First-principles data

According to rigid-ion Morse (force field), ordered Si$_{0.5}$Sn$_{0.25}$Ge$_{0.25}$O$_2$ (Cmm2) has a mean atomic volume of 9.5 Å³/atom.